α-SnS (space group Pnma), sheet, 3 layers / rVV10 / ionization energy: 4.7 eV [experiment: SnS (Pnma): ionisation energy = 4.71 eV (single crystal, 300 K, XPS)]
NaO4I (space group No. 15), F-for-O substitution (FO), on 1 of 16 sublattice sites / r²SCAN (remark: doubtful) / substitutional energy: -1.3 eV
bulk Janus 3R-MoSSe, nanosheet, 4 ML / PBE+D3(BJ) (remark: doubtful) / electron affinity χ: 5.7 eV
Zr2OsCu (110) (space group No. 123), d_slab = 9.2 Å / PBE / electronic DOS in a window of about ±0.2 eV centered on the Fermi energy: 0.783 states/eV per atom